{"formula": "Ag/MgS(2 ML)/GaAs(110)", "xc": "PBEsol", "log10 of the mid-gap state density [per eV and cm²]": 13.38, "work of separation [J/m²]": 1.19}
{"formula": "Pd/MgS(2 ML)/InP(110)", "xc": "PBEsol", "log10 of the mid-gap state density [per eV and cm²]": 13.41, "work of separation [J/m²]": 1.25, "pinning factor S": 0.48}
{"formula": "Ti/MgS(2 ML)/GaP(110)", "xc": "PBEsol", "log10 of the mid-gap state density [per eV and cm²]": 13.00, "work of separation [J/m²]": 1.38}
{"formula": "Ti/AlP(1 ML)/GaP(110)", "xc": "PBEsol", "log10 of the mid-gap state density [per eV and cm²]": 14.41, "work of separation [J/m²]": 3.62}
{"formula": "Al contact on (110)-oriented GaP", "xc": "PBEsol", "log10 of the mid-gap state density [per eV and cm²]": 14.36, "work of separation [J/m²]": 2.07, "pinning factor S": 0.083}
{"formula": "Pt on 2-plane Si on GaP(110)", "xc": "PBEsol", "log10 of the mid-gap state density [per eV and cm²]": 13.92, "work of separation [J/m²]": 2.56}
{"formula": "La contact on Si(110) with 2 monolayers of AlP in between", "xc": "PBEsol", "log10 of the mid-gap state density [per eV and cm²]": 14.21, "work of separation [J/m²]": 2.04}
{"formula": "Ti on 3-plane Si on GaAs(110)", "xc": "PBEsol", "log10 of the mid-gap state density [per eV and cm²]": 13.58, "work of separation [J/m²]": 2.44}
{"formula": "Ti/ZnS(3 ML)/GaP(110)", "xc": "PBEsol", "log10 of the mid-gap state density [per eV and cm²]": 13.10, "work of separation [J/m²]": 1.18, "pinning factor S": 0.30}
{"formula": "Ca/MgS(3 ML)/GaP(110)", "xc": "PBEsol", "log10 of the mid-gap state density [per eV and cm²]": 12.38, "work of separation [J/m²]": 1.46}
{"formula": "Rh/MgS(2 ML)/InP(110)", "xc": "PBEsol", "log10 of the mid-gap state density [per eV and cm²]": 13.01, "work of separation [J/m²]": 1.33, "pinning factor S": 0.48}
{"formula": "Ca on H on 3-plane MgS on Si(110)", "xc": "PBEsol", "log10 of the mid-gap state density [per eV and cm²]": 12.85, "work of separation [J/m²]": 1.35}
{"formula": "Pt on H on 2-plane AlP on GaP(110)", "xc": "PBEsol", "log10 of the mid-gap state density [per eV and cm²]": 13.48, "work of separation [J/m²]": 2.34}
{"formula": "Zn contact to GaP(110) through P-capped 2-atomic-layer Si", "xc": "PBEsol", "log10 of the mid-gap state density [per eV and cm²]": 13.43, "work of separation [J/m²]": 1.28}
{"formula": "Ir contact on GaP(110) with 3 monolayers of Si in between", "xc": "PBEsol", "log10 of the mid-gap state density [per eV and cm²]": 13.22, "work of separation [J/m²]": 2.99}
{"formula": "Pd contact on GaP(110) with 3 monolayers of Si in between", "xc": "PBEsol", "log10 of the mid-gap state density [per eV and cm²]": 13.77, "work of separation [J/m²]": 2.76}
{"formula": "Ti on 1-plane Si on GaP(110)", "xc": "PBEsol", "log10 of the mid-gap state density [per eV and cm²]": 14.09, "work of separation [J/m²]": 3.19}